Calculated properties

an O vacancy with added N near the interface of amorphous SiO2 on amorphous InGaZnO4, 2.2 Å into the amorphous InGaZnO4 from interface 1 | TASK (remark: one site in one model; a metastable level in HSE06; the glass itself may hold the carrier; a nearby site is lower; a lower state of another sort isn't counted; includes a wider rearrangement of the stack; the same calculation in HSE06 missed its lab check) | transition level above valence band of amorphous InGaZnO4 (+3/+2): 0.75 eV
oxygen-vacancy–nitrogen complex near the interface of an amorphous Al₂O₃ film on amorphous InGaZnO₄, in the amorphous InGaZnO₄, 1.6 Å away from interface 2 | TASK (remark: one site in one model; a metastable level in HSE06; the glass itself may hold the carrier; includes a wider rearrangement of the stack; the same calculation in HSE06 missed its lab check) | transition level above valence band of amorphous InGaZnO4 (+2/+1): 0.74 eV